| Crystal | Space group | Case | Method | Surface energy [J/m²] |
|---|---|---|---|---|
| TaNiPd | P4/nmm | (001) slab, spin polarisation off | r2SCAN | 2.05 |
| K3Pd8Hg | P3m1 | (0001) slab | r2SCAN | 0.63 |